| Compound | Space group | System | Functional | Density of states within about 0.4 eV of the Fermi level [states/eV per atom] |
|---|---|---|---|---|
| IrThSi3 | I4mm, tetragonal | neutral Ar_i defect, 25-atom supercell, -2% in-plane biaxial strain, (001)-oriented in the ordered crystal's frame | r2SCAN meta-GGA | 0.372 |